When MgGeN2 [R-3m, rhombohedral] is calculated with r2SCAN, the average volume per atom is 13.8 Å³ per atom.
We ran r2SCAN on BaF2 [P4/nmm, tetragonal] (under uniaxial strain of -1.5% in the [110] direction, other dimensions fixed) and found that its elastic strain energy is 0.973 meV atom⁻¹ and its stress along the uniaxial loading direction (positive for tension) is -1.180 GPa.